First-principles data

formula & symmetry & system & method & remark & result \\
\hline
safflorite (cobalt diarsenide) & Pnnm & - & PBEsol & - & electronic DOS in a window of about ±0.2 eV centered on the Fermi energy 0.345 states/eV per atom \\
rhombohedral intermetallic AgIn & R$\bar{3}$m & - & r2SCAN+rVV10 & - & electronic DOS in a window of about ±0.2 eV centered on the Fermi energy 0.311 states/eV per atom; ⟨v$_{F}$⟩ 12.82 10⁵ m/s \\
tetragonal CaPd$_{2}$Ge$_{2}$ (calcium palladium germanide) & I4/mmm & ε$_{biax}$ = +3% in the (001) plane, all other strains zero & r2SCAN & - & electronic DOS in a window of about ±0.2 eV centered on the Fermi energy 0.503 states/eV per atom; strain energy per atom 17.40 meV per atom; ⟨σ$_{∥}$⟩ (tension positive) 4.868 GPa \\
AlTiBi$_2$O$_6$ & #225 & at 3 GPa & PBEsol & doubtful & electronic DOS in a window of about ±0.2 eV centered on the Fermi energy 0.317 states/eV per atom \\
orthorhombic PbGeS$_{4}$ & Cmmm & - & r2SCAN & - & electronic DOS in a window of about ±0.2 eV centered on the Fermi energy 0.358 states/eV per atom \\
cubic LaHF & F$\bar{4}$3m & P = 12 GPa & r2SCAN & - & electronic DOS in a window of about ±0.2 eV centered on the Fermi energy 0.372 states/eV per atom; ⟨v$_{F}$⟩ 4.852 10⁵ m/s \\
orthorhombic ordered TiSe$_{0.5}$S$_{0.5}$ & Pmm2 & (010) biaxial strain, ε = +1.2% & GFN1-xTB (tight binding) & - & electronic DOS in a window of about ±0.2 eV centered on the Fermi energy 3.148 states/eV per atom; ⟨v$_{F}$⟩ 0.382 10⁵ m/s; ⟨σ$_{∥}$⟩ (tension positive) 1.700 GPa \\
Ag3Bi & Pmm2 & on the lattice of Ag3Sb & rSCAN & - & electronic DOS in a window of about ±0.2 eV centered on the Fermi energy 0.269 states/eV per atom; ⟨v$_{F}$⟩ 10.39 10⁵ m/s \\
rock-salt tantalum monocarbide & - & P = 3 GPa & PBEsol & - & electronic DOS in a window of about ±0.2 eV centered on the Fermi energy 0.311 states/eV per atom; ⟨v$_{F}$⟩ 9.677 10⁵ m/s \\
MoSi2-type Cr$_{2}$Al & - & -1% uniaxial deformation along [110] & SCAN & - & electronic DOS in a window of about ±0.2 eV centered on the Fermi energy 0.755 states/eV per atom; ⟨v$_{F}$⟩ 3.111 10⁵ m/s \\
tetragonal Sb$_{2}$S$_{2}$Te & I4/mmm & - & r2SCAN+D3(BJ) & doubtful & electronic DOS in a window of about ±0.2 eV centered on the Fermi energy 0.102 states/eV per atom \\
rhombohedral ordered InP$_{0.5}$Sb$_{0.5}$ & R3m & -0.75% uniaxial deformation along [0001] & PBEsol & - & electronic DOS in a window of about ±0.2 eV centered on the Fermi energy 0.046 states/eV per atom; strain energy per atom 0.563 meV per atom; uniaxial stress σ (positive in tension) -0.645 GPa \\
CoNi3Ge2Si2 & Pm & -2.25% biaxial strain in the (001) plane, other dimensions held & LDA & - & electronic DOS in a window of about ±0.2 eV centered on the Fermi energy 0.295 states/eV per atom \\
NiAl2 & P21/m & - & PBE & - & electronic DOS in a window of about ±0.2 eV centered on the Fermi energy 0.464 states/eV per atom \\
trigonal ordered W$_{0.25}$Mo$_{0.75}$N & P$\bar{3}$m1 & - & LDA & - & electronic DOS in a window of about ±0.2 eV centered on the Fermi energy 0.381 states/eV per atom \\
trigonal Ga$_{3}$NSb$_{2}$ & P3m1 & - & PBE & - & electronic DOS in a window of about ±0.2 eV centered on the Fermi energy 0.240 states/eV per atom \\